Computed values

formula  symmetry  case  functional  remark  result
Ca2Rh3Ni  R-3m  Co substituting for Ni, 1 in 4  HSE06  -  near-Fermi-level density of states (DOS, window half-width ≈ 0.4 eV) 0.344 states/eV per atom; spin polarization near EF -31.51 %; net spin magnetization integrated over the cell 9.434 μB; highest spin moment of any atom 2.059 μB
FeCo2Ge2  No. 51  Sb dopant on a Ge site (9-fold site), x_Sb = 25%  PBEsol  -  near-Fermi-level density of states (DOS, window half-width ≈ 0.4 eV) 0.895 states/eV per atom; spin polarization near EF -29.21 %; net spin magnetization integrated over the cell 5.047 μB; highest spin moment of any atom 2.186 μB
IrAl3  No. 194  Cd dopant on an Ir site, x_Cd = 5.56%  HISS  doubtful: the cells may differ in a second way, such as a distortion that only some of them made, so their differences needn't come from the stated change  near-Fermi-level density of states (DOS, window half-width ≈ 0.4 eV) 0.114 states/eV per atom
GaGe2Sb  No. 122  -  mBEEF  -  near-Fermi-level density of states (DOS, window half-width ≈ 0.4 eV) 0.042 states/eV per atom
Ni9GeSb2  No. 123  Pt dopant on a Ni site (site 4 of 4), x_Pt = 11.1%  rMS-RPBEl  -  near-Fermi-level density of states (DOS, window half-width ≈ 0.4 eV) 0.708 states/eV per atom
ScTe3  -  2D slab  HSE06  -  near-Fermi-level density of states (DOS, window half-width ≈ 0.4 eV) 0.201 states/eV per atom
TiVGe  No. 139  neutral antisite Ti on the Ge sublattice, 30 atoms/cell  HISS  -  near-Fermi-level density of states (DOS, window half-width ≈ 0.4 eV) 0.451 states/eV per atom
InSnBi  No. 216  -  PBEsol  -  near-Fermi-level density of states (DOS, window half-width ≈ 0.4 eV) 0.429 states/eV per atom
SrCa2LaIr  No. 123  -  vdW-DF  -  near-Fermi-level density of states (DOS, window half-width ≈ 0.4 eV) 0.691 states/eV per atom
Zr2Ir3PtSi4  P-4m2  neutral Zr vacancy, 30-atom cell  PBEsol  -  near-Fermi-level density of states (DOS, window half-width ≈ 0.4 eV) 0.440 states/eV per atom
Ru2GaP  P4/mmm  -  r2SCAN  -  near-Fermi-level density of states (DOS, window half-width ≈ 0.4 eV) 0.238 states/eV per atom
SrTiSn3  No. 194  vanadium dopant on a Ti site, sublattice concentration 1/6  HISS  -  near-Fermi-level density of states (DOS, window half-width ≈ 0.4 eV) 0.339 states/eV per atom
Sc4Ga2CN  No. 164  neutral antisite Ga on the Sc sublattice (next to 3 C), 32 atoms/cell  BLYP  -  near-Fermi-level density of states (DOS, window half-width ≈ 0.4 eV) 0.526 states/eV per atom
TiRhPdCu  Pmmm  neutral Pd-on-Ti antisite, 32-atom cell  HISS  -  near-Fermi-level density of states (DOS, window half-width ≈ 0.4 eV) 0.251 states/eV per atom
Hf3Zr4TaN8  No. 166  Pb dopant on a Zr site (site 1 of 2), sublattice concentration 1/8  HSE06  -  near-Fermi-level density of states (DOS, window half-width ≈ 0.4 eV) 0.278 states/eV per atom
Sc4Au3Ge  No. 166  neutral missing Sc atom (14-fold site), 32 atoms/cell  r2SCAN+SOC  doubtful: the average over energy may be far from the value at the Fermi level itself, and can even change the other way  near-Fermi-level density of states (DOS, window half-width ≈ 0.4 eV) 0.600 states/eV per atom
NbRh  No. 10  Au dopant on a Rh site (site 2 of 2), sublattice concentration 1/12  mBEEF  -  near-Fermi-level density of states (DOS, window half-width ≈ 0.4 eV) 0.873 states/eV per atom
TaNb3Al12  No. 10  neutral missing Al atom (site 2 of 6), 32 atoms/cell  BEEF-vdW  -  near-Fermi-level density of states (DOS, window half-width ≈ 0.4 eV) 0.372 states/eV per atom
Hf2Zr2Ti3N7  R3m  O substituting for N (site 2 of 7), 14.3% O  HSE06  -  near-Fermi-level density of states (DOS, window half-width ≈ 0.4 eV) 0.313 states/eV per atom
Zr2Cu2P3  No. 2  neutral antisite P on the Cu sublattice (4-fold site), 28 atoms/cell  LDA  -  near-Fermi-level density of states (DOS, window half-width ≈ 0.4 eV) 0.351 states/eV per atom
L12 FePd3  -  Au dopant on a Pd site, sublattice concentration 1/24  r2SCAN  -  near-Fermi-level density of states (DOS, window half-width ≈ 0.4 eV) 0.752 states/eV per atom; spin polarization near EF -47.37 %; highest spin moment of any atom 3.499 μB
V10Ge7  No. 162  Al dopant on a Ge site (6-fold site), x_Al = 14.3%  r2SCAN  -  near-Fermi-level density of states (DOS, window half-width ≈ 0.4 eV) 0.700 states/eV per atom
Ti2Ta2CoAl7  No. 44  -  HSE06  -  near-Fermi-level density of states (DOS, window half-width ≈ 0.4 eV) 0.351 states/eV per atom; spin polarization near EF -3.83 %; highest spin moment of any atom 1.942 μB
CaLa2Pd3  P4/mmm  -  r2SCAN+D3(BJ)-ATM  -  near-Fermi-level density of states (DOS, window half-width ≈ 0.4 eV) 0.588 states/eV per atom
La2AuZn4Al3  P-4m2  Cd substituting for Al (5-fold site), 1 in 12  BEEF-vdW  -  near-Fermi-level density of states (DOS, window half-width ≈ 0.4 eV) 0.516 states/eV per atom
CoRhPtAl4  No. 12  -  r2SCAN  -  near-Fermi-level density of states (DOS, window half-width ≈ 0.4 eV) 0.328 states/eV per atom; energy relative to the composition-weighted average of Co2PtAl4 and Rh2PtAl4 in their R-3m forms 6.024 meV/atom
Mg6ZnGa  No. 38  In dopant on a Ga site, sublattice concentration 1/8  r2SCAN  -  near-Fermi-level density of states (DOS, window half-width ≈ 0.4 eV) 0.352 states/eV per atom
BaAg10Zn2  No. 2  -  SG4  -  near-Fermi-level density of states (DOS, window half-width ≈ 0.4 eV) 0.336 states/eV per atom
Sc4SeS3  No. 65  -  r2SCAN+SOC  -  near-Fermi-level density of states (DOS, window half-width ≈ 0.4 eV) 0.480 states/eV per atom
TaNbW2S8  P-6m2  N substituting for S (site 2 of 4), 1 in 24  v2-sregTM  -  near-Fermi-level density of states (DOS, window half-width ≈ 0.4 eV) 0.392 states/eV per atom
CV2  No. 164  O dopant on a C site, sublattice concentration 1/9  optPBE-vdW  -  near-Fermi-level density of states (DOS, window half-width ≈ 0.4 eV) 0.600 states/eV per atom
Hf2ZrTi3Sn3  No. 38  -  HSE06  -  near-Fermi-level density of states (DOS, window half-width ≈ 0.4 eV) 0.471 states/eV per atom